Within r2SCAN meta-GGA, the N_O-W_Hf associate in HZO (HfZrO4) (Pc) (polar orthorhombic phase, Hf and Zr in alternate (001) planes, charge +3, at a 3-fold site of O, C1 symmetry, atom: the defect's N, with 1 O, 1 W and 1 Zr as neighbours) (remark: the structure may be metastable in r2SCAN) is found to have a maximum eigenvalue of the atom's 3×3 on-site Hessian block (all other atoms frozen) of 38.4 eV/Å², a self-force constant along the middle principal axis with the rest of the lattice frozen of 19.2 eV/Å² and an on-site force constant along the softest direction (all other atoms fixed) of 7.73 eV/Å².
Within r2SCAN meta-GGA, the Be_Ga-Ca_Ga associate in β-gallium oxide (C2/m) (charge 0, at a 6-fold site of Ga and a 4-fold site of Ga, C1 symmetry, atom: the defect's O, with 1 O, 1 Be, 1 Ga and 1 Ca as neighbours) is found to have a maximum eigenvalue of the atom's 3×3 on-site Hessian block (all other atoms frozen) of 23.5 eV/Å², a self-force constant along the middle principal axis with the rest of the lattice frozen of 11.4 eV/Å² and an on-site force constant along the softest direction (all other atoms fixed) of 4.50 eV/Å².
Within r2SCAN meta-GGA, the Al_La-V_O associate in hexagonal lanthanum oxide (charge +2, at a 6-fold site of O, 4-fold site of O and a 4-fold site of O, C1 symmetry, atom: the defect's Al, with 4 O as neighbours) is found to have a maximum eigenvalue of the atom's 3×3 on-site Hessian block (all other atoms frozen) of 24.9 eV/Å², a self-force constant along the middle principal axis with the rest of the lattice frozen of 22.6 eV/Å² and an on-site force constant along the softest direction (all other atoms fixed) of 19.5 eV/Å².
The P_Si-Ti_Si associate in 4H-silicon carbide (4H polytype, charge +1, C1 symmetry, atom: the defect's P, with 4 C as neighbours) was studied in r2SCAN meta-GGA, where its maximum eigenvalue of the atom's 3×3 on-site Hessian block (all other atoms frozen) equals 32.1 eV/Å², its self-force constant along the middle principal axis with the rest of the lattice frozen equals 30.0 eV/Å² and its on-site force constant along the softest direction (all other atoms fixed) equals 29.2 eV/Å².
The Si_Hf-Si_Hf associate in zircon-type hafnium silicate (charge +3, C1 symmetry, atom: the other of the defect's two Si, with 4 O as neighbours) was studied in r2SCAN meta-GGA (remark: further local modes may be missing), where its maximum eigenvalue of the atom's 3×3 on-site Hessian block (all other atoms frozen) equals 57.7 eV/Å², its self-force constant along the middle principal axis with the rest of the lattice frozen equals 42.9 eV/Å² and its on-site force constant along the softest direction (all other atoms fixed) equals 32.2 eV/Å².
The C_As-Te_As associate in zinc blende gallium arsenide (F-43m) (charge 0, Cs symmetry, atom: the defect's C, with 4 Ga as neighbours) was studied in r2SCAN meta-GGA, where its maximum eigenvalue of the atom's 3×3 on-site Hessian block (all other atoms frozen) equals 14.3 eV/Å², its self-force constant along the middle principal axis with the rest of the lattice frozen equals 13.2 eV/Å² and its on-site force constant along the softest direction (all other atoms fixed) equals 12.8 eV/Å².
Within r2SCAN meta-GGA, the Li_Zn-V_Se associate in sphalerite zinc selenide (charge -1, C3v symmetry, atom: the defect's Li, with 3 Se as neighbours) (remark: the structure may be metastable in r2SCAN) is found to have a maximum eigenvalue of the atom's 3×3 on-site Hessian block (all other atoms frozen) of 3.46 eV/Å², a self-force constant along the middle principal axis with the rest of the lattice frozen of 3.45 eV/Å² and an on-site force constant along the softest direction (all other atoms fixed) of 1.10 eV/Å².
The Ca_Hf-S_O associate in monoclinic hafnium oxide (charge +4, at a 3-fold site of O, C1 symmetry, atom: the defect's S, with 3 O, 3 Hf and 1 Ca as neighbours) was studied in r2SCAN meta-GGA (remark: the structure may be metastable in r2SCAN), where its maximum eigenvalue of the atom's 3×3 on-site Hessian block (all other atoms frozen) equals 49.3 eV/Å², its self-force constant along the middle principal axis with the rest of the lattice frozen equals 39.6 eV/Å² and its on-site force constant along the softest direction (all other atoms fixed) equals 34.9 eV/Å².